{"compound": "rhombohedral Co₃RuS₈", "space_group": "R3̄, #148", "method": "r2SCAN meta-GGA", "mean Co Bader volume [Å³]": 9.9, "mean Ru Bader volume [Å³]": 13.5, "mean S Bader volume [Å³]": 16.1}
{"compound": "hexagonal ScNi₃Zn₂", "space_group": "P6/mmm, #191", "method": "r2SCAN meta-GGA", "mean Sc Bader volume [Å³]": 11.8, "mean Ni Bader volume [Å³]": 14.5, "mean Zn Bader volume [Å³]": 13.1}
{"compound": "monoclinic K₂NaInBr₆", "space_group": "P2₁/c, #14", "method": "r2SCAN+rVV10", "mean K Bader volume [Å³]": 21.7, "mean Na Bader volume [Å³]": 9.4, "mean In Bader volume [Å³]": 15.1, "mean Br Bader volume [Å³]": 39.9}
{"compound": "orthorhombic HfNiRhPt", "space_group": "Pmmm, #47", "method": "r2SCAN meta-GGA", "mean Hf Bader volume [Å³]": 11.6, "mean Ni Bader volume [Å³]": 11.9, "mean Rh Bader volume [Å³]": 16.3, "mean Pt Bader volume [Å³]": 18.8}
{"compound": "Ba2MgAu3Zn4", "space_group": "P-4m2", "method": "r2SCAN meta-GGA", "mean Ba Bader volume [Å³]": 26.4, "mean Mg Bader volume [Å³]": 9.0, "mean Au Bader volume [Å³]": 29.7, "mean Zn Bader volume [Å³]": 19.8}
{"compound": "orthorhombic CmPoCl", "space_group": "Pnma, #62", "method": "r2SCAN+rVV10", "mean Bader volume per curium atom [Å³]": 20.7, "mean Po Bader volume [Å³]": 38.3, "mean Cl Bader volume [Å³]": 23.6}
{"compound": "rhombohedral Tl₂AgScCl₆", "space_group": "R3̄, #148", "method": "r2SCAN+rVV10", "mean Tl Bader volume [Å³]": 31.3, "mean Ag Bader volume [Å³]": 18.4, "mean Sc Bader volume [Å³]": 9.5, "mean Cl Bader volume [Å³]": 28.5}
{"compound": "triclinic Rb₂Ga₂O(PO₄)₂", "space_group": "P1̄, #2", "method": "r2SCAN meta-GGA", "mean Rb Bader volume [Å³]": 27.4, "mean Ga Bader volume [Å³]": 8.6, "mean P Bader volume [Å³]": 2.8, "mean O Bader volume [Å³]": 17.4}
{"compound": "tetragonal BaLaTi₂O₆", "space_group": "P4/mmm, #123", "method": "r2SCAN+U", "mean Ba Bader volume [Å³]": 20.8, "mean La Bader volume [Å³]": 17.7, "mean Ti Bader volume [Å³]": 7.0, "mean O Bader volume [Å³]": 12.1}
{"compound": "tetragonal Sc₃NiIr₂", "space_group": "P4/mmm, #123", "method": "r2SCAN meta-GGA", "mean Sc Bader volume [Å³]": 9.9, "mean Ni Bader volume [Å³]": 19.8, "mean Ir Bader volume [Å³]": 24.1}
{"compound": "orthorhombic BaIrBi₃", "space_group": "Pmn2₁, #31", "method": "r2SCAN+rVV10", "mean Ba Bader volume [Å³]": 27.2, "mean Ir Bader volume [Å³]": 26.1, "mean Bi Bader volume [Å³]": 32.2}
{"compound": "tetragonal Hf₂GaAs₃", "space_group": "P4̄m2, #115", "method": "r2SCAN meta-GGA", "mean Hf Bader volume [Å³]": 13.7, "mean Ga Bader volume [Å³]": 16.2, "mean As Bader volume [Å³]": 22.4}
{"compound": "orthorhombic AuSnIrSe₃", "space_group": "Cmcm, #63", "method": "r2SCAN meta-GGA", "mean Au Bader volume [Å³]": 28.5, "mean Sn Bader volume [Å³]": 20.6, "mean Ir Bader volume [Å³]": 17.9, "mean Se Bader volume [Å³]": 24.1}
{"compound": "orthorhombic Cs₂GaTiCl₆", "space_group": "Immm, #71", "method": "r2SCAN+U+rVV10", "mean Cs Bader volume [Å³]": 38.0, "mean Ga Bader volume [Å³]": 20.1, "mean Ti Bader volume [Å³]": 9.5, "mean Cl Bader volume [Å³]": 31.2}
{"compound": "cubic ordered Rb₀.₂₅Na₀.₇₅PaO₃", "space_group": "Im3̄, #204", "method": "r2SCAN meta-GGA", "mean Rb Bader volume [Å³]": 20.7, "mean Na Bader volume [Å³]": 9.1, "mean Pa Bader volume [Å³]": 15.8, "mean O Bader volume [Å³]": 15.9}
{"compound": "monoclinic Cs₆TeI₂Br₂", "space_group": "C2/m, #12", "method": "r2SCAN+rVV10", "mean Cs Bader volume [Å³]": 42.3, "mean Te Bader volume [Å³]": 69.3, "mean I Bader volume [Å³]": 64.3, "mean Br Bader volume [Å³]": 49.0}
{"compound": "orthorhombic La₇SbP₅", "space_group": "Cmcm, #63", "method": "r2SCAN+rVV10", "mean La Bader volume [Å³]": 24.7, "mean Sb Bader volume [Å³]": 47.1, "mean P Bader volume [Å³]": 32.7}
{"compound": "Sc2FeRh5", "space_group": "Pbam", "method": "r2SCAN meta-GGA", "mean Sc Bader volume [Å³]": 9.3, "mean Fe Bader volume [Å³]": 11.2, "mean Rh Bader volume [Å³]": 17.7}
{"compound": "tetragonal La₁₄ScAl", "space_group": "P4/mmm, #123", "method": "r2SCAN meta-GGA", "mean La Bader volume [Å³]": 34.8, "mean Sc Bader volume [Å³]": 27.2, "mean Al Bader volume [Å³]": 37.2}
{"compound": "BaCu2F7", "space_group": "C2/c", "method": "r2SCAN meta-GGA", "mean Ba Bader volume [Å³]": 23.0, "mean Cu Bader volume [Å³]": 7.7, "mean F Bader volume [Å³]": 12.7}
{"compound": "Co2NiPdAl4", "space_group": "R-3m", "method": "r2SCAN meta-GGA", "mean Co Bader volume [Å³]": 17.3, "mean Ni Bader volume [Å³]": 18.4, "mean Pd Bader volume [Å³]": 22.7, "mean Al Bader volume [Å³]": 5.8}
{"compound": "orthorhombic Hf₃NbMn₄", "space_group": "Pmmm, #47", "method": "r2SCAN meta-GGA", "mean Hf Bader volume [Å³]": 15.7, "mean Nb Bader volume [Å³]": 17.0, "mean Mn Bader volume [Å³]": 17.3}
{"compound": "Nb9Ni4Ge", "space_group": "I4/mcm", "method": "r2SCAN meta-GGA", "mean Nb Bader volume [Å³]": 15.8, "mean Ni Bader volume [Å³]": 14.4, "mean Ge Bader volume [Å³]": 17.4}
{"compound": "trigonal Ba₃InNb₂O₉", "space_group": "P3̄m1, #164", "method": "r2SCAN meta-GGA", "mean Ba Bader volume [Å³]": 21.8, "mean In Bader volume [Å³]": 11.0, "mean Nb Bader volume [Å³]": 9.4, "mean O Bader volume [Å³]": 13.0}